DFT results

formula  method  VBO (film relative to the substrate) [eV]  CBO (film relative to the substrate) [eV]
MgSe(100)/CdCN2(01-12) interface  r2SCAN+rVV10 with HSE06 band edges  1.19  0.13